DFT results

According to DFT-PBEsol, Zn5Ag5Ca2 (space group Pmmm, #47) has a density of states within about 0.4 eV of the Fermi level of 0.429 states/eV per atom.
At the DFT-PBEsol level, Hf substituting for Y in YScB4 (space group P6/mmm) (1 in 9) shows a density of states within about 0.4 eV of the Fermi level of 0.307 states/eV per atom.
According to r²SCAN+SOC, a neutral As-on-Zr antisite in Zr2CuAs4 (space group P-4m2) (28-atom cell) has a density of states within about 0.4 eV of the Fermi level of 0.244 states/eV per atom.
According to DFT-r2SCAN, the neutral lanthanum vacancy (V_La) (next to 5 P and 1 Sb) in ordered LaP0.8Sb0.2 (space group C2/m, #12) (calculated in a cell of 30 atoms) has a density of states within about 0.4 eV of the Fermi level of 0.475 states/eV per atom.
According to DFT-HSE06, neutral antimony on the palladium site (Sb_Pd) (next to 3 Mg, 7 Pd and 2 Sb) in Pd4MgSb (space group C2/m, #12) (calculated in a cell of 36 atoms) has a density of states within about 0.4 eV of the Fermi level of 0.291 states/eV per atom.
At the optB88-vdW level, AuMgBa (space group P-6m2, #187) shows a density of states within about 0.4 eV of the Fermi level of 0.689 states/eV per atom.
According to DFT (LDA), gallium-site germanium (Ge_Ga) in Ga2Zr5C3 (space group C2/m, #12) (site fraction 1/6) has a density of states within about 0.4 eV of the Fermi level of 0.318 states/eV per atom.
According to SOGGA11, RuTaB (space group Pmma, #51) has a density of states within about 0.4 eV of the Fermi level of 0.506 states/eV per atom.
According to DFT-PBEsol, the neutral germanium vacancy (V_Ge) (4-fold site) in Zn4AgCa2Ge3 (space group P-4m2, #115) (calculated in a cell of 30 atoms) (remark: doubtful: the cell's symmetry or starting geometry may have kept it from a lower structure) has a density of states within about 0.4 eV of the Fermi level of 0.354 states/eV per atom.
At the DFT-r2SCAN level, ZnAgHf (space group I4mm, #107) shows a density of states within about 0.4 eV of the Fermi level of 0.687 states/eV per atom.
At the DFT-HSE06 level, neutral zirconium on the gold site (Zr_Au) (site 1 of 2) in ordered Zr1.5Ti1.5Au (space group Pmm2, #25) (calculated in a cell of 32 atoms) shows a density of states within about 0.4 eV of the Fermi level of 0.782 states/eV per atom.
According to r²SCAN+D3(BJ)-ATM, ZrHf3O (space group Pm-3m, #221) has a density of states within about 0.4 eV of the Fermi level of 0.674 states/eV per atom.
According to vdW-DF, neutral zinc on the magnesium site (Zn_Mg) (site 1 of 2) in Zn8LaMg4 (space group C2/m, #12) (calculated in a cell of 26 atoms) has a density of states within about 0.4 eV of the Fermi level of 0.301 states/eV per atom.
At the rMS-RPBEl level, titanium-site indium (In_Ti) (6-fold site) in NiTi2 (space group Fd-3m, #227) (site fraction 1/16) shows a density of states within about 0.4 eV of the Fermi level of 1.217 states/eV per atom.
At the mBEEF level, AlCo2SiGe (space group Cm, #8) shows a density of states within about 0.4 eV of the Fermi level of 0.348 states/eV per atom.
At the DFT-HSE06 level, rhodium-site gold (Au_Rh) in In5RhCe (space group P4/mmm, #123) (site fraction 1/4) shows a density of states within about 0.4 eV of the Fermi level of 0.326 states/eV per atom, a spin polarisation near the Fermi level of -1.80 %, a net spin moment of the cell of 3.831 μB and a largest spin moment on one atom of 0.979 μB.